Crystal  System  Method  Mean bond length from Ga to the ligand's amine N [Å]  Mean bond length from Ga to water [Å]  Number of hydrogen bonds donated to the outer waters  Number of hydrogen bonds accepted from the outer waters
[Ga(C2H8N2)2(H2O)2]³⁺(aq)  octahedral, singlet, ligand bound by 4 amine N; ligand, in any protonation state: ethylenediamine  B3LYP-D4/C-PCM with 12 explicit outer waters  2.084  2.040  8  1